Q: What does rev-vdW-DF2 give for OH* → H* + O* on Ru/Si-terminated CsCl-type RuSi(110) (remark: not checked against measurements)?
A: The reaction energy for separately adsorbed reactants and products is -0.05 eV.

Q: What does optB88-vdW//rev-vdW-DF2 give for CH₃CHOH* dissociation to CH₃CHO* + H* at the (111) surface of rhodium (remark: not checked against measurements)?
A: The reaction energy for separately adsorbed reactants and products is -0.22 eV.

Q: What does RPBE//rev-vdW-DF2 give for the elementary step RhF₂* + H* → RhF* + HF* on Al/Rh-terminated RhAl(110) (remark: this method puts whole depositions too far uphill)?
A: The reaction energy for separately adsorbed reactants and products is 0.87 eV.

Q: What does RPBE//rev-vdW-DF2 give for the reaction Ir(acac)(CO)2* → Ir(acac)(CO)* + CO* on Ir(111) (acac: acetylacetonate) (remark: this method puts whole depositions too far uphill)?
A: The reaction energy for separately adsorbed reactants and products is -0.33 eV.

Task: estimate the r2SCAN+rVV10//rev-vdW-DF2 result for cyclo[CCHCH₂CH(O)CHCH](ads) + O(ads) → cyclo[CCHCHCH(O)CHCH](ads) + OH(ads) on Ru(101̄5) (remark: not checked against measurements).
Answer: reaction energy for separately adsorbed reactants and products -0.14 eV

Task: estimate the r2SCAN+rVV10 result for the etch step *CoI + *I → CoI2(g) (the Co is an adatom, and takes I from the terrace) on Co(0001) with 4.8 I/nm² on the terrace (surface unit cell of 0.84 nm²) (remark: not checked against measurements; another form of the site takes a further ligand with no barrier).
Answer: reaction energy, final state the adsorbed product in its most stable form found -0.53 eV

Q: What does rev-vdW-DF2 give for *HCHO → *HCO + *H on the N/Ti-terminated TiN(100) facet (remark: not checked against measurements)?
A: The reaction energy for separately adsorbed reactants and products is 0.97 eV.

Task: estimate the RPBE//rev-vdW-DF2 result for Al(C₂H₅)₂* → Al(C₂H₅)* + C₂H₅* on Al-terminated Al₃Ti(110) (remark: this method puts whole depositions too far uphill).
Answer: reaction energy for separately adsorbed reactants and products -0.09 eV

Task: estimate the optB88-vdW//rev-vdW-DF2 result for the reaction Ni(PF3)* → Ni* + PF3* on Ni-terminated δ-Ni2Si(100) (axes b < a < c) (remark: this method puts whole depositions too far uphill).
Answer: reaction energy for separately adsorbed reactants and products 0.00 eV

Task: estimate the rev-vdW-DF2 result for the surface reaction between Al(CH₃)₃Cl* and MoO₂Cl* giving Al(CH₃)₂Cl* and MoO₂(CH₃)Cl* on molybdenum (111) (remark: this method puts whole depositions too far uphill).
Answer: reaction energy for separately adsorbed reactants and products -1.17 eV

Q: What does rev-vdW-DF2//r2SCAN+rVV10 give for the reaction MoCl5 → MoCl4* + Cl* at a full inhibitor layer of acetylacetone (enol) (bound by Hacac + OH* → C5H7O2* + H2O; 2.8 per nm²) on w-CoO(0001) with a bridging OH density of 5.7 × 10¹⁴ cm⁻² (Co native oxide model) (1.40 nm² surface unit cell) (remark: not checked against measurements; its electronic state is in doubt; other bonds change too; this method nearly closes the oxide's gap)?
A: The ΔE, separated reactants → adsorbed products is -2.53 eV.

Q: What does RPBE//rev-vdW-DF2 give for *Al(C₂H₅)₂F → *Al(C₂H₅)₂ + *F on the Al/Co-terminated CoAl(110) facet (remark: this method puts whole depositions too far uphill)?
A: The reaction energy for separately adsorbed reactants and products is 0.60 eV.

Q: What does PBE0-D3(BJ) on r2SCAN+rVV10 geometries give for the reaction Si-C + HF → Si-F + H-C of one molecule with one Si-C bond in a-SiCN:H (39 at.% H, Si₃₆N₂₂C₂₈H₅₄) (one bond chosen as representative, 1.89 Å long, coordination 3 N + 1 C at the attacked Si and 2 H + 2 Si at the leaving C, angles to the bond at that C 107°, 110°, 115°) (remark: the same calculation in r2SCAN+rVV10 missed its lab check on reaction energies; the glass is a bond-switching model)?
A: The reaction energy ΔE referenced to the isolated molecule and the bare glass, negative if favorable is -0.41 eV.

Q: What does r2SCAN+rVV10//rev-vdW-DF2 give for *CH₂ → *CH + *H on the Co/Si-terminated CoSi(100) facet (remark: not checked against measurements; the slab's lower magnetic state isn't used)?
A: The reaction energy for separately adsorbed reactants and products is 0.07 eV.

Q: What does rev-vdW-DF2 give for the reaction Cu(hfac)* → Cu(CF3C(O)CC(CF3)O)* + H* on Al-terminated θ-CuAl2(001) (hfac: hexafluoroacetylacetonate) (remark: this method puts whole depositions too far uphill)?
A: The reaction energy for separately adsorbed reactants and products is 0.97 eV.

Q: What does rev-vdW-DF2//r2SCAN+rVV10 give for the reaction O-H* + MoOCl4 → O-MoOCl3* + HCl on Cu₂O(100) with bridging OH at an areal density of 5.6/nm², standing in for copper's native oxide (1.43 nm² surface unit cell) (remark: not checked against measurements)?
A: The ΔE, separated reactants → adsorbed products is -1.50 eV, the ΔE_rxn (separated reactants → separated products) is -1.37 eV and the desorption energy of the gaseous by-product is 0.13 eV.

Task: estimate the ωB97M-V//r2SCAN+rVV10 result for the reaction PhCOOH → C7H5O2* + H* (by O-H scission; PhCOOH = benzoic acid) on amorphous HfO₂ with 6.7 OH/nm² (1.19 nm² surface unit cell) (remark: not checked against measurements; one patch of a glass that a learned potential made; other bonds change too).
Answer: ΔE, separated reactants → adsorbed products -1.62 eV

Q: What does RPBE//rev-vdW-DF2 give for *CH₃C → *CH₂C + *H on Mo₃Si(110) (Si-terminated) (remark: not checked against measurements)?
A: The reaction energy for separately adsorbed reactants and products is 0.46 eV.

Task: estimate the r2SCAN+rVV10 result for the reaction GeH4 → GeH3* + H* (opening one of the surface's Si-Ge bonds) on Si₀.₅Ge₀.₅(100)-(2×1) slab with one H adsorbed on each atom of the surface dimers (1.22 nm² surface unit cell) (remark: not checked against measurements; one random arrangement of the alloy).
Answer: ΔE, separated reactants → adsorbed products -0.38 eV

Q: What does rev-vdW-DF2 give for *Hf(NH)Br₂ → *HfNBr₂ + *H on the Hf/N-terminated HfN(100) facet (remark: this method puts whole depositions too far uphill; the program warned about an electronic state)?
A: The reaction energy for separately adsorbed reactants and products is 0.05 eV.

Task: estimate the r2SCAN+rVV10 result for the reaction Si-C + H2 → Si-H + H-C of one molecule with one Si-C bond in amorphous SiOCN with 11% H (modelled as Si40O40N18C10H14) (at one 1.98 Å bond picked for a low transition state, with the attacked Si bonded to 2 O, 1 N and 1 C, and the leaving C to 2 H and 2 Si at angles of 97°, 109° and 140° to the bond) (remark: this method missed its lab check on reaction energies; the glass is a bond-switching model).
Answer: reaction energy ΔE referenced to the isolated molecule and the bare glass, negative if favorable -2.03 eV

Task: estimate the RPBE//rev-vdW-DF2 result for the elementary step ScHI₂* + H* → ScI₂* + H₂* on Al/Sc-terminated Al₃Sc(111) (remark: this method puts whole depositions too far uphill).
Answer: reaction energy for separately adsorbed reactants and products 0.39 eV

Q: What does r2SCAN+rVV10 give for the etch step (*Si)CF3 + F2(g) → *SiF + CF4(g) (F2 breaking the last C-Si back bond; once the site has reacted with 2 F2; C in place of the reacting Si atom) on F-terminated Si(100)-(2×1) (one F per dimer atom) (1.18 nm² supercell) (remark: not checked against measurements; may include the relief of strain in an etched pit)?
A: The ΔE (separated reactants → separated products) is -6.61 eV.

Task: estimate the rev-vdW-DF2 result for the reaction N(CH3)2* + HI* → HN(CH3)2* + I* on W(110) (remark: not checked against measurements).
Answer: reaction energy for separately adsorbed reactants and products -1.66 eV

Task: estimate the r2SCAN+rVV10//rev-vdW-DF2 result for the reaction tmeda* → CH3N(CH2)CH2CH2N(CH3)CH3* + H* on Si-terminated CoSi2(111) (tmeda: tetramethylethylenediamine) (remark: not checked against measurements).
Answer: reaction energy for separately adsorbed reactants and products 0.09 eV

Q: What does r2SCAN+rVV10//rev-vdW-DF2 give for the NH₂ + O → NH + OH reaction with all species adsorbed on Ni(111) (remark: not checked against measurements)?
A: The reaction energy for separately adsorbed reactants and products is -0.28 eV.

Q: What does optB88-vdW//rev-vdW-DF2 give for CH₂CHCH* → C₂H₂* + CH₂* on Si-terminated NiSi₂(111) (remark: not checked against measurements)?
A: The reaction energy for separately adsorbed reactants and products is 0.99 eV.

Task: estimate the RPBE//r2SCAN+rVV10 result for the reaction C2H4(g) → C2H4* (addition to dangling bonds; one C atom bonds to each site) at two top atoms that surface each other across a trough (bare Si and bare C) on 4H-polytype SiC(112̄0) otherwise covered by H (surface cell area 1.07 nm²) (remark: not checked against measurements).
Answer: energy of the product relative to the separated reactants -2.61 eV

Q: What does r2SCAN+rVV10//rev-vdW-DF2 give for the reaction ZrCp2* → Zr(cyclo[CCHCHCHCH])(Cp)* + H* on Si-terminated ZrSi2(021) (axes c < a < b) (remark: this method puts whole depositions too far uphill)?
A: The reaction energy for separately adsorbed reactants and products is -1.29 eV.

Q: What does optB88-vdW//r2SCAN+rVV10 give for the reaction NH2* + BuSH → SBu* + NH3 (BuSH = butanethiol) on α-cristobalite SiO2(101) with 4.9 NH2 per nm² (1.63 nm² cell) (remark: not checked against measurements; the slab has a lower form; the surface is metastable, as it has a lower form)?
A: The ΔE_rxn (separated reactants → separated products) is -0.10 eV.

Task: estimate the r2SCAN+rVV10//rev-vdW-DF2 result for OH* → H* + O* on the Si-terminated PtSi(011) surface (b < a < c setting) (remark: not checked against measurements; the surface itself rearranges).
Answer: reaction energy for separately adsorbed reactants and products 0.37 eV

Q: What does optB88-vdW//rev-vdW-DF2 give for MoBr₄(a) + Si(a) → MoBr₃(a) + SiBr(a) on tetragonal MoSi₂(112) (Si-terminated) (remark: this method puts whole depositions too far uphill; the surface itself rearranges)?
A: The reaction energy for separately adsorbed reactants and products is -1.30 eV.